amorphous In-Ga-O with In:Ga = 1:5, O atom (of a hydroxyl; neighbours Ga at 1.91 Å (which has 4 O), Ga at 1.97 Å (5 O); H at 0.999 Å; 1.0 Å from the defect) at interstitial H (charge +1; as a hydroxyl; nearest metals Ga at 2.3 Å, Ga at 2.4 Å, Ga at 2.5 Å, In at 3.1 Å and In at 3.2 Å) by r2SCAN with a full core hole (remark: such values missed their lab check; a learned potential made the glass) => E_onset(with defect) − E_onset(without defect) for the same atom's O K-edge absorption 1.99 eV, O K-edge XAS centroid shift vs. the same atom in the defect-free structure 1.16 eV
amorphous In-Ga-Zn oxide (In:Ga:Zn = 1:4:1), O atom (of a hydroxyl; neighbours Ga at 1.85 Å (which has 4 O), In at 2.11 Å (5 O); H at 1.020 Å; 1.02 Å from the defect) at interstitial H (charge +1; as a hydroxyl; nearest metals In at 2.4 Å, Ga at 2.5 Å, Ga at 2.6 Å, Ga at 2.8 Å and Ga at 3.0 Å) by LAK with a full core hole on r2SCAN geometries (remark: such values missed their lab check; a learned potential made the glass) => E_onset(with defect) − E_onset(without defect) for the same atom's O K-edge absorption 2.37 eV, O K-edge XAS centroid shift vs. the same atom in the defect-free structure 1.55 eV
amorphous In-Zn oxide (In:Zn = 2:1), O atom (neighbours In at 2.10 Å (which has 3 O), In at 2.10 Å (5 O), In at 2.24 Å (6 O); 2.3 Å from the defect) at an O vacancy (charge 0; the missing O was bonded to 4 In; nearest metals In at 1.4 Å, In at 2.0 Å, In at 2.4 Å, In at 2.8 Å and Zn at 3.7 Å) by r2SCAN with half a core hole (remark: such values missed their lab check; a learned potential made the glass) => E_onset(with defect) − E_onset(without defect) for the same atom's O K-edge absorption -0.25 eV, O K-edge XAS centroid shift vs. the same atom in the defect-free structure -0.09 eV
amorphous In-Ga-Zn oxide (In:Ga:Zn = 2:3:1), O atom (neighbours Ga at 1.81 Å (which has 4 O), Zn at 1.90 Å (4 O), Zn at 2.00 Å (3 O); 3.02 Å from the defect) at an O vacancy (charge 0; the missing O was bonded to 2 In, 1 Ga and 1 Zn; nearest metals Zn at 1.4 Å, In at 1.8 Å, In at 2.3 Å, Ga at 2.7 Å and Ga at 3.8 Å) by r2SCAN with a full core hole (remark: such values missed their lab check; a learned potential made the glass) => E_onset(with defect) − E_onset(without defect) for the same atom's O K-edge absorption -0.48 eV, O K-edge XAS centroid shift vs. the same atom in the defect-free structure 0.05 eV
amorphous In-Ga-O with In:Ga = 3:1, O atom (neighbours In at 2.03 Å (which has 4 O), In at 2.11 Å (5 O), In at 2.13 Å (6 O); 3.08 Å from the defect) at an O vacancy (charge +2; the missing O was bonded to 2 In and 1 Ga; nearest metals Ga at 2.0 Å, In at 2.5 Å, In at 3.0 Å, In at 3.2 Å and Ga at 3.4 Å) by r2SCAN with a full core hole (remark: such values missed their lab check; a learned potential made the glass; includes a lasting rearrangement of the glass) => E_onset(with defect) − E_onset(without defect) for the same atom's O K-edge absorption -0.77 eV, O K-edge XAS centroid shift vs. the same atom in the defect-free structure 0.06 eV
a-InGaZnO4 (cooling rate 3 K/ps), O atom (neighbours In at 2.03 Å (which has 5 O), In at 2.13 Å (5 O), In at 2.20 Å (6 O); 2.76 Å from the defect) at an O vacancy (charge +2; the missing O was bonded to 1 In and 1 Ga; nearest metals In at 2.3 Å, Zn at 2.9 Å, Ga at 3.1 Å, In at 3.2 Å and In at 3.3 Å) by r2SCAN with half a core hole (remark: such values missed their lab check; a learned potential made the glass; includes a lasting rearrangement of the glass) => E_onset(with defect) − E_onset(without defect) for the same atom's O K-edge absorption -1.26 eV, O K-edge XAS centroid shift vs. the same atom in the defect-free structure -0.23 eV
amorphous In-Ga-Zn oxide (In:Ga:Zn = 1:1:2), O atom (neighbours Ga at 1.87 Å (which has 4 O), Zn at 2.00 Å (4 O), In at 2.04 Å (4 O); 2.48 Å from the defect) at an O vacancy (charge +2; the missing O was bonded to 1 In, 1 Ga and 1 Zn; nearest metals In at 2.2 Å, Ga at 2.3 Å, Zn at 2.4 Å, Zn at 3.2 Å and Zn at 3.3 Å) by r2SCAN with half a core hole (remark: such values missed their lab check; a learned potential made the glass) => E_onset(with defect) − E_onset(without defect) for the same atom's O K-edge absorption -1.12 eV, O K-edge XAS centroid shift vs. the same atom in the defect-free structure -0.31 eV